{"compound": "Hf3Se2", "space_group": "I4/mmm", "method": "optB86b-vdW", "net spin moment [Bohr magnetons per atom]": 0.00}
{"compound": "Cr", "space_group": "Im-3m", "method": "DFT-r2SCAN", "net spin moment [Bohr magnetons per atom]": 0.00}
{"compound": "ScTaGe", "space_group": "P4/nmm", "method": "r²SCAN+rVV10", "net spin moment [Bohr magnetons per atom]": 0.19}
{"compound": "CuVF6", "space_group": "P-1", "method": "DFT-r2SCAN", "net spin moment [Bohr magnetons per atom]": 0.00}
{"compound": "Ag2MgGeS4", "space_group": "Pc", "method": "DFT-r2SCAN", "net spin moment [Bohr magnetons per atom]": 0.00}
{"compound": "ScNb3C4", "space_group": "C2/m", "method": "DFT-r2SCAN", "net spin moment [Bohr magnetons per atom]": 0.00}
{"compound": "VIr5", "space_group": "Cmmm", "method": "DFT-r2SCAN", "net spin moment [Bohr magnetons per atom]": 0.00}
{"compound": "ordered CdTe0.8S0.2", "space_group": "R3m", "method": "HSE06+D3", "net spin moment [Bohr magnetons per atom]": 0.00}
{"compound": "Sc5SiTe5", "space_group": "C2/m", "method": "r²SCAN+rVV10", "net spin moment [Bohr magnetons per atom]": 0.00}
{"compound": "Fe5Co4", "space_group": "I4/mmm", "method": "DFT-r2SCAN", "net spin moment [Bohr magnetons per atom]": 2.39}
{"compound": "CuCrTeO6", "space_group": "P4_2nm", "method": "r²SCAN+U", "net spin moment [Bohr magnetons per atom]": 0.11}
{"compound": "K2MgSnTe4", "space_group": "I-42m", "method": "DFT-HSE06", "net spin moment [Bohr magnetons per atom]": 0.00}
{"compound": "Ba5OS4", "space_group": "I4", "method": "DFT-HSE06", "net spin moment [Bohr magnetons per atom]": 0.00}
{"compound": "BeCdGe2P4", "space_group": "I-4", "method": "DFT-HSE06", "net spin moment [Bohr magnetons per atom]": 0.00}
{"compound": "NaLiGeF6", "space_group": "P312", "method": "r²SCAN+rVV10", "net spin moment [Bohr magnetons per atom]": 0.00}
{"compound": "Cd2GeTe4", "space_group": "I-4", "method": "r²SCAN+rVV10", "net spin moment [Bohr magnetons per atom]": 0.00}